With r2SCAN+D3(BJ), we obtain for monoclinic IrBiO4(001) in P21/c (7.3 Å film) a work function Φ of 5.33 eV.